a dielectric-dependent hybrid + SOC run on β-Al0.25In0.25Ga1.5O3/β-Al0.25Ga1.75O3 on β-Al0.25Ga1.75O3(001) (remark: this method failed a lab check: barrier for holes) finished: valence-band offset (β-Al0.25In0.25Ga1.5O3 minus β-Al0.25Ga1.75O3) = -0.001 eV
r²SCAN+rVV10 with HSE06 band edges run on Cu2ZnSiTe4 (001) (I-42m)/AlGaAs2 (100) (P-4m2) [zincblende (110)] interface finished: valence-band offset (Cu2ZnSiTe4 minus AlGaAs2) = 0.79 eV, conduction-band offset (Cu2ZnSiTe4 minus AlGaAs2) = -0.08 eV
r2SCAN run on Li/InAlP2 (110) Schottky contact finished: interfacial energy per unit area (γ_int) = -3.55 J/m^2
r²SCAN+rVV10 with HSE06 band edges run on single-layer PbI2/Pd (100) (remark: the sheet didn't stay whole; this method failed a lab check: a barrier's change between two contacts, against spectra) finished: ΦBp = 1.632 eV